DFT results

formula, case, theory, remark, intrinsic coercive field from the path's steepest slope (forward) [MV/cm], intrinsic coercive field from the path's steepest slope (backward) [MV/cm]
yttrium- and germanium-doped Pca2_1 Hf₀.₅Zr₀.₅O₂ with the two dopants on 6.25% and 3.12% of the cation sites respectively and 1.56% of the O sites vacant for charge compensation, "fully relaxed, one Zr₁₅Hf₁₄Y₂GeO₆₃ SQS, uniform shift-across (SA) switching path through Pbcm, O passing through the cation planes", DFT-r2SCAN, the same calculation in r2SCAN+rVV10 missed its lab check; real films switch at far lower fields, 17.9, 18.9